## gas-phase reaction Al(CH3CH(CH2)CH3)2(N(CH3)2) → Al(CH3CH(CH2)CH2)(CH3CH(CH2)CH3) + HN(CH3)2
ωB97M-V//PBE0-D3(BJ) results
remark: not checked against measurements
enthalpy of reaction at 298 K: 189.6 kJ mol⁻¹

## Ru substituting for Co at the coincidence interface of Si-terminated CoSi2(111) with β-Si3N4(0001), one solute atom per 0.49 nm², matched at 4:1 surface cells, rotated by 0°, Si3N4 strained by -1.2% and -1.2%
DFT (r2SCAN) results
remark: not checked against measurements; an idealized interface, with no sites tried inside the Si3N4
minimum segregation energy over all sites, relative to a substitutional site in bulk CoSi2 (negative if bound): -1.11 eV

## P42/nmc tetragonal Hf0.5Zr0.5O2, In on 18.8% of cation sites, compensating O vacancies on 4.69% of O sites, stress-free, one quasi-random Hf13Zr13In6O61 cell
DFT (r2SCAN) results
remark: the same calculation in r2SCAN+rVV10 missed its lab check; the tetragonal cell is distorted, and is tetragonal only on average; nearer to cubic than to tetragonal
average clamped static dielectric constant: 28.2
minimum principal value of the static relative permittivity tensor at fixed strain: 24.0
ε_2^S (static, ε_1^S ≤ ε_2^S ≤ ε_3^S, principal values): 28.8
largest eigenvalue of the static dielectric tensor at fixed strain: 31.8

## gas-phase silylation reaction Zn(C2H5)2 + SiH2Cl2 → Zn(SiHCl2)(C2H5) + C2H6
transition-state theory with Eckart tunneling on CCSD(T)//ωB97X-D3(BJ) results
remark: not checked against measurements; its basis overbinds saddles with such heavy atoms, so the barrier is probably too low
log10(k_∞/cm³ molecule⁻¹ s⁻¹) at 100 °C: -35.8
log10(k_∞/cm³ molecule⁻¹ s⁻¹) at 200 °C: -31.5
log10(k_∞/cm³ molecule⁻¹ s⁻¹) at 300 °C: -28.6
log10(k_∞/cm³ molecule⁻¹ s⁻¹) at 400 °C: -26.6

## polar orthorhombic (Pca2_1) HfO2, Sn on 6.25% of cation sites, uncompensated O vacancies on 3.12% of O sites, stress-free, one quasi-random Hf30Sn2O62 cell, uniform polarization reversal with oxygen crossing the cation planes, through Pbcm
HSE06 on r2SCAN+rVV10 geometries results
remark: not checked against measurements
barrier height for polarization switching: 171.9 meV per formula unit

## hexagonal La2O3 [P-3m1], substitutional Cu on the La site, in its lowest form at each charge
DFT (r2SCAN) results
remark: the supercell may bias an open shell's anisotropy; not checked against measurements
lowest principal elastic dipole moment at charge -1 and E_F = E_v (positive sign: defect expands the lattice): -7.8 eV
P_2 (principal elastic dipole components ordered P_1 ≤ P_2 ≤ P_3, positive = expansive), q = -1, E_F = E_VBM: 0.2 eV
maximum eigenvalue of the elastic dipole tensor P_ij for q = -1 and E_F = E_VBM (positive = expansive): 2.5 eV

## interfacial Ta in the Mo(110)/Si3N4(0001) coincidence interface (beta polymorph of Si3N4), substituting on the most open Mo site, one solute atom per 1.05 nm², matched at 15:2 surface cells, rotated by 19.5°, Si3N4 strained by 3.6% and 1.5%
DFT (r2SCAN) results
remark: not checked against measurements; an idealized interface, with no sites tried inside the Si3N4
segregation energy relative to a substitutional site in bulk Mo (negative = favorable segregation): -0.19 eV

## α-Al2O3 [R-3c], N on O's site, charge -1
DFT (r2SCAN) results
N self-force constant along the softest principal axis: 16.7 eV/Å²
middle eigenvalue of the on-site force-constant matrix of N: 31.2 eV/Å²
on-site force constant of N along the stiffest direction: 39.2 eV/Å²

## TaLiO3 [R3c], LiNbO3-type structure, in compression along [2-1-10], other stresses relaxed
HSE06 on r2SCAN geometries results
remark: not checked against measurements
estimated ideal compressive strength σ_c (stress at the r2SCAN peak strain): 26.5 GPa

## 4H-SiC (P63mc) with Ge on 2.78% of the C sites (1.3×10²¹ cm⁻³), periodic array of neutral dopants, site beside 4 Si (quasi-cubic), at the undoped r2SCAN lattice, site symmetry 3m, no spin-orbit coupling
TASK on r2SCAN geometries results
remark: not checked against measurements; another form is close in energy, and other methods may prefer it
electron–dopant scattering potential (rms matrix element × cell volume) for states 0.79 Å⁻¹ apart and 0.40 eV from the band edge: 11 eV Å³

## cubic Laves phase Pt2Ca, r2SCAN structure
r2SCAN + Boltzmann transport with a constant mean free path results
remark: this method missed its lab check; the mean Hall coefficient's sign depends on the scattering that is assumed; the bands' parts of the mean Hall coefficient nearly cancel, so unequal scattering could change even its sign
ordinary R_H (295 K, B → 0): -0.601 ×10⁻¹⁰ m³/C

## gaseous silicon tetrabromide (SiBr4), Si atom (bonded to 4 Br), isolated molecule
HSE06 ΔSCF on r2SCAN+rVV10 geometries results
Si 2p3/2 BE (vs. E_vac, one-point calibration to experiment): 109.74 eV
Si 2p3/2 XPS peak shift in binding energy, referenced to Si with 4 bonded H neighbours in SiH4 vapour: 2.64 eV

## two-atom system of uncharged Br and Hf in free space, lowest electronic state found, relative to the separate atoms
scalar-relativistic ωB97M-V results
remark: not checked against measurements
interatomic potential energy U(r) at r = 0.8 Å: 514.9 eV
interatomic potential energy U(r) at r = 0.9 Å: 319.4 eV
interatomic potential energy U(r) at r = 1 Å: 203.0 eV

## second transition state in the aqueous cleavage of the Si-N bond of Si(OH)3-N(SiH3)2 (a cluster model of silicon nitride) by HF with acetic acid, 3 further explicit waters, etchant at 1 mol/L, its parts already together, associative path; at this point: 2 H transfers
B3LYP-D4/C-PCM results
Si–N distance to the leaving group: 1.869 angstrom
magnitude of the imaginary frequency ν‡: 110 cm-1

## GaN (wurtzite), Li content 12.5% and Hf content 25% of cation sites, stress-free, one quasi-random Ga30Hf12Li6N48 cell, single domain
DFT-PBEsol results
remark: not checked against measurements
elastic tensor component C11: 244 GPa
elastic tensor component C12: 116 GPa
elastic tensor component C13: 103 GPa
elastic tensor component C33: 150 GPa
elastic tensor component C44: 72 GPa

## Cu(110) + 1.4 N/nm² (adsorbed on the bare surface), removal of one surface atom as Cu(g), 0.72 nm² cell
RPBE//r2SCAN+rVV10 results
remark: not checked against measurements; an upper bound
minimum removal energy over the sites sampled, any ligands coming from the surface: 3.37 eV

## gas-phase dissociation Ir(EtCp)(C2H4)2 → Ir(EtCp)(C2H4) + C2H4
PBE0-D3(BJ)//ωB97X-D3(BJ) results
remark: not checked against measurements
bond dissociation energy at 0 K: 2.17 eV

## extra rubidium atom in fluorosilicate glass (SiOF) with F content of 7%, Fermi level at mid-gap
DD-PBE0 on r2SCAN geometries results
remark: not checked against measurements; the glass is a bond-switching model
ground-state charge state: 1 e

## amorphous In-Ga-Zn oxide (In:Ga:Zn = 3:1:2), O atom (of a hydroxyl; neighbours Zn at 2.07 Å (which has 4 O), In at 2.12 Å (5 O); H at 0.981 Å; 0.98 Å from the defect) at interstitial H (charge +1; as a hydroxyl; nearest metals Zn at 2.4 Å, In at 2.7 Å, In at 2.7 Å, In at 2.7 Å and Ga at 3.4 Å)
r2SCAN ΔSCF results
remark: a learned potential made the glass; without the cell's charged background, about 0.2 eV higher per unit of positive charge
E_B(O 1s) − ⟨E_B(O 1s, defect-free film)⟩: 1.28 eV

## gaseous ScI(OH), name: hydroxoiodoscandium
ωB97M-V//ωB97X-D3(BJ) results
remark: not checked against measurements
adiabatic electron affinity E_ea: 1.14 eV

## porous organosilicate glass (SiCOH) with a CH3:Si ratio of 2:3 (Si27C18O45H54 model), reaction Si-O + HCl → Si-Cl + H-O of one molecule with one Si-O bond, at one 1.64 Å bond picked for a low transition state, with the attacked Si bonded to 3 O and 1 C, and the leaving O to 2 Si at an angle of 133° to the bond, with the molecule beside it, before it reacts
r2SCAN+rVV10 results
remark: the glass is a bond-switching model
QTAIM charge of the attacked Si center: 3.15 e
net Bader charge on the departing O: -1.63 e
partial charge (Bader) on the molecule's Cl: -0.40 e
q_Bader(transferred H): 0.37 e

## gaseous Zr(OMe)⁻, triplet, anion of: methoxozirconium
B2GP-PLYP-D3(BJ)//ωB97X-D3(BJ) results
remark: the singlet is spin-contaminated, so the true gap is probably about twice this; spin-contaminated
E(singlet) − E(triplet): 0.22 eV

## bare Si(100), with buckled dimers (p(2×2)), band of the Hf-N stretch of N bonded to two C and Hf (mixed with the rock of CH3 bonded to C; skeletal bend at N bonded to two C and Hf; 2 modes per cell) at the reacting site after the step Hf(NEtMe)4 → Hf(NEtMe)3* + NEtMe*, 1.2 nm² cell
rev-vdW-DF2 results
remark: the product may have lower forms
mean length of the bonds involved in the stretch: 2.012 angstrom

## zincblende GaP [F-43m], substitutional O on the P site, net spin 0 μB at charge +1 and 1 μB at charge 0
DFT (r2SCAN) results
remark: this level is far from its measurements
mass-weighted displacement ΔQ between charge states +1 and 0: 3.43 amu^½ Å
ΔR_max between charge states +1 and 0: 0.38 angstrom

## Si dangling bond (back-bonded to two Ge and one O) near the HfO2/SiO2/Si0.75Ge0.25(001) interface with Si0.75Ge0.25 strained to Si, 0.4 Å into the Si0.75Ge0.25 from interface 4, the lower (001) face of Si0.75Ge0.25 against SiO2, total charge 0, reaction: Si• + NH3 → Si-NH2 + H
DFT (r2SCAN) results
remark: one path at one site in one model; the bonds that change differ from those named; the end was held apart, and is no minimum; the released atom ends up bonded, not free; not checked against measurements
E_FS − E(DB⁰) − E(NH3, gas): -0.01 eV

## monoclinic HfO2 [P21/c], O self-interstitial, charge -1, spin 1/2, about C1 symmetry, nucleus: O with 3 Hf at 2.04 to 2.14 Å, 2.51 Å from the atom with the most spin
DD-PBE0 on HSE06 geometries results
remark: this charge is never the stable one
¹⁷O A_iso: -8.32 MHz
electron–nuclear dipolar coupling constant T for ¹⁷O (A∥ = A_iso + 2T): -6.03 MHz
¹⁷O quadrupolar coupling constant C_Q: 1.00 MHz
∫(ρ↑ − ρ↓) dV over the atom's Voronoi cell: 0.033 electrons

## adsorbate-free Mo(110), surface Mo atom (bonded to 10 Mo, and to Al of the adsorbate; 0.1 Å below the adsorbate-free surface's top heavy atom; one of 2 alike) beside reacted AlMe2(OiPr) (split into C4H10AlO (on Mo) and CH3 (on Mo)), coverage 0.89 per nm²
r2SCAN ΔSCF on r2SCAN+rVV10 geometries results
remark: its lab check passed, but had no case like this; other products may be lower
Mo 3d5/2 core-level binding energy (CLBE, Fermi-level reference, aligned to one measured peak): 227.42 eV
XPS chemical shift of Mo 3d5/2 from the substrate component: -0.48 eV
initial-state contribution to the Mo 3d5/2 core-level shift relative to the substrate peak: -0.43 eV
Mo 3d5/2 XPS shift due to final-state effects, measured from the substrate's own peak: -0.05 eV

## the reaction Ru(cyclo[CCHCHCHCHCH])(chd)* → Ru(chd)* + cyclo[CCHCHCHCHCH]* on Ru(10-15), chd: 1,3-cyclohexadiene
RPBE//rev-vdW-DF2 results
remark: this method puts whole depositions too far uphill
ΔE of reaction with adsorbates at infinite separation: -0.25 eV

## one Ti atom on free-standing monolayer 1T-ZrS2 with one S vacancy in the upper face
rev-vdW-DF2 on r2SCAN+rVV10 geometries results
remark: not checked against measurements; may not be converged; a trap on the path costs more to leave; from below, a trap on the path costs more to leave
penetration barrier from above, relative to the landing site: 0.76 eV
bottom-to-top penetration barrier (E_b) from the as-landed adsorbed state: 1.76 eV

## the reaction SiI2CH2CHCH2* → CH2CHCH2* + SiI2* on Si-terminated NiSi2(111)
r2SCAN+rVV10//rev-vdW-DF2 results
remark: the same calculation in rev-vdW-DF2 missed its lab check; a reactant or product has no intact minimum; further bonds break past the saddle
activation energy (E_a) relative to the adsorbed reactant state: 1.20 eV

## a layer of atomic H on the Ni/Si-terminated NiSi(111) surface, axes b < a < c, 10.4 H atoms/nm²
r2SCAN+rVV10 on rescaled rev-vdW-DF2 geometries results
remark: the same calculation in rev-vdW-DF2 missed its lab check on pure metals; metastable, as a structure with two adatoms bonded lies lower
mean adsorption energy per H atom (H taken from gaseous ½ H2, negative if exothermic): -0.30 eV

## H interstitial impurity inside a free-standing trigonal-prismatic (2H) MoTe2 monolayer
r2SCAN+rVV10 results
remark: not checked against measurements
E^f[D^0] with H2(g) as the reservoir: 0.70 eV